First-principles data

[rev-vdW-DF2] La2Ir2Cu (space group Immm): density of states within about 0.2 eV of the Fermi level = 0.625 states/eV per atom
[r2SCAN+SOC] W2AgRh (space group Pmm2): density of states within about 0.2 eV of the Fermi level = 0.637 states/eV per atom, mean Fermi velocity = 4.189 10⁵ m/s
[vdW-DF2] La2GaSi2Ge (space group P-6m2): density of states within about 0.2 eV of the Fermi level = 0.636 states/eV per atom
[r2SCAN+SOC] CaIrSn (space group P4/nmm), -1.5% equibiaxial strain in (001): density of states within about 0.2 eV of the Fermi level = 0.513 states/eV per atom, energy relative to the unstrained cell = 5.718 meV/atom, mean in-plane stress, positive in tension = -2.607 GPa
[r2SCAN meta-GGA] IrAg3 (space group Cmmm), in the unit cell of IrRh3: density of states within about 0.2 eV of the Fermi level = 0.560 states/eV per atom, mean Fermi velocity = 5.140 10⁵ m/s, Drude plasma energy (mean over directions) = 6.547 eV, resistivity times mean free path, ρλ (mean over directions) = 8.057 10⁻¹⁶ Ω m²
[r2SCAN+rVV10] CrB3 (space group R-3m) (remark: doubtful: the average over energy may be far from the value at the Fermi level itself, and can even change the other way): density of states within about 0.2 eV of the Fermi level = 0.160 states/eV per atom
[r2SCAN meta-GGA] InBiS2 (space group P2/c): density of states within about 0.2 eV of the Fermi level = 0.123 states/eV per atom
[DFT-LDA] niobium (Nb) (space group Fddd): density of states within about 0.2 eV of the Fermi level = 1.074 states/eV per atom, mean Fermi velocity = 5.822 10⁵ m/s
[r2SCAN+rVV10] SnAgGe (space group F-43m): density of states within about 0.2 eV of the Fermi level = 0.523 states/eV per atom
[HSE06 hybrid DFT] Pb3Ge2Si (space group P3m1): density of states within about 0.2 eV of the Fermi level = 0.085 states/eV per atom
[r2SCAN+D3(BJ)+SOC] ordered Hf0.5Ti0.5Se2 (space group P2/m), 2 GPa: density of states within about 0.2 eV of the Fermi level = 0.157 states/eV per atom
[DFT-LDA] TiTaWMo (space group Pmmm): density of states within about 0.2 eV of the Fermi level = 1.274 states/eV per atom, mean Fermi velocity = 4.678 10⁵ m/s
[rVV10] Ti5Mo (space group Cmmm): density of states within about 0.2 eV of the Fermi level = 1.441 states/eV per atom
[rSCAN] NbMn4Al (space group F-43m): density of states within about 0.2 eV of the Fermi level = 0.788 states/eV per atom, spin polarisation near the Fermi level = -18.93 %, largest spin moment on one atom = 3.496 μB
[r2SCAN+SOC] BaAuZn2 (space group R3m), on the lattice of BaCuZn2: density of states within about 0.2 eV of the Fermi level = 0.500 states/eV per atom, mean Fermi velocity = 5.924 10⁵ m/s
[SCAN] TaRu2In (space group Fm-3m): density of states within about 0.2 eV of the Fermi level = 0.123 states/eV per atom